Calculated properties

| Crystal | Symmetry | Case | Functional | Result |
|---|---|---|---|---|
| B3 zinc oxide | - | - | r2SCAN | r2SCAN Boltzmann-transport lattice thermal conductivity anisotropy (highest/lowest direction) at room temperature 1.00; lattice thermal conductivity along the least conductive direction at room temperature (BTE, r2SCAN) 52.98 W/(m K); r2SCAN average phonon linewidth-to-frequency ratio at room temperature 0.7 %; lattice contribution to the thermal conductivity at room temperature, maximized over direction (Boltzmann equation, r2SCAN functional) 52.98 W/(m K); mean free path above which phonons carry half of the heat at room temperature (Boltzmann transport, r²SCAN) 123.1 nm; directionally averaged lattice thermal conductivity κ_l at room temperature for a monoisotopic composition (Peierls–Boltzmann equation, r2SCAN) 59.53 W/(m K) |
| alpha-sodium disulfide | - | - | r2SCAN | r2SCAN Boltzmann-transport lattice thermal conductivity anisotropy (highest/lowest direction) at room temperature 1.00; lattice thermal conductivity along the least conductive direction at room temperature (BTE, r2SCAN) 1.89 W/(m K); r2SCAN BTE mode-averaged phonon linewidth normalized by frequency at room temperature 6.0 %; lattice contribution to the thermal conductivity at room temperature, maximized over direction (Boltzmann equation, r2SCAN functional) 1.90 W/(m K); mean free path above which phonons carry half of the heat at room temperature (Boltzmann transport, r²SCAN) 7.8 nm; directionally averaged lattice thermal conductivity κ_l at room temperature for a monoisotopic composition (Peierls–Boltzmann equation, r2SCAN) 1.90 W/(m K) |
| LaScS₃ | Cmcm | temperature: 300 | r2SCAN | r2SCAN Boltzmann-transport lattice thermal conductivity anisotropy (highest/lowest direction) at room temperature 1.72; ratio of coherence conductivity κ_c to total lattice thermal conductivity κ_L at room temperature (BTE with the r2SCAN functional) 5 %; 4-phonon to total scattering rate ratio for heat-carrying modes (phonon BTE, r2SCAN, 300 K) 6 % |
| anatase TiO2 | I41/amd | - | r2SCAN | r2SCAN Boltzmann-transport lattice thermal conductivity anisotropy (highest/lowest direction) at room temperature 2.05; lattice thermal conductivity along the least conductive direction at room temperature (BTE, r2SCAN) 5.83 W/(m K); r2SCAN BTE mode-averaged phonon linewidth normalized by frequency at room temperature 3.9 %; lattice contribution to the thermal conductivity at room temperature, maximized over direction (Boltzmann equation, r2SCAN functional) 11.97 W/(m K); mean free path above which phonons carry half of the heat at room temperature (Boltzmann transport, r²SCAN) 22.2 nm; directionally averaged lattice thermal conductivity κ_l at room temperature for a monoisotopic composition (Peierls–Boltzmann equation, r2SCAN) 9.95 W/(m K) |